Calculated properties

formula  symmetry  system  functional  remark  result
Sc2HfPd3Ge3(1 1 0) surface  Amm2  3.7 Å thick film  DFT (PBEsol)  -  surface energy 1.89 J/m²
K2TiS3  C2/c  bismuth atom occupying a titanium lattice site, 1 out of 4  WC  -  theoretical widest gap near the Fermi level 0.875 eV; theoretical gap between filled and empty levels 0.000 eV
Ti2TaNb3  P-1  (010) surface, 10.7 Å film  r2SCAN-L  -  work function 3.67 eV
La2Fe2CoPtB4  C222  -  DFT (PBEsol)  doubtful: it relaxed to a cell whose proportions differ from the given one's by over 8%  density of states within about 0.4 eV of the Fermi level 0.487 states/eV per atom; shear modulus (Hill average) 83.01 GPa; Young's modulus (Hill average) 208.3 GPa; highest zone-centre vibration of the computed cell 694.0 cm⁻¹; energy of mixing from LaFeCoB2 and LaFePtB2 in the I-4m2 structure -6.330 meV/atom; Poisson's ratio (Hill average) 0.255